Crystal & Symmetry & System & Functional & Remark & Result \\
\hline
hexagonal La2O3 & P-3m1 & Ge on La's site next to a vacancy of O, in its lowest form at each charge & HSE06 & an unsure charge correction; its two charges lie on unlike sites or axes; not checked against measurements & pressure coefficient of the (+3/+1) transition level relative to the valence band maximum -9 meV/GPa; pressure coefficient of the energy separation from the (+3/+1) level up to the CBM 14 meV/GPa \\
rhombohedral perovskite LaAlO$_{3}$ & - & oxygen–aluminum divacancy (VO–VAl), minimum-energy configuration at every charge state & r2SCAN & rough, as the host's stress is far from linear; not checked against measurements & pressure coefficient of the (-2/-3) transition level relative to the valence band maximum 12 meV/GPa; pressure coefficient of the energy separation from the (-2/-3) level up to the CBM -18 meV/GPa \\
alpha-quartz SiO$_{2}$ & - & substitutional Pt on the Si site (PtSi), minimum-energy configuration at every charge state & HSEsol & a doubtful state; depends on the cell's size; not checked against measurements & pressure coefficient of the (0/-1) transition level relative to the valence band maximum 73 meV/GPa; pressure coefficient of the energy separation from the (0/-1) level up to the CBM 31 meV/GPa \\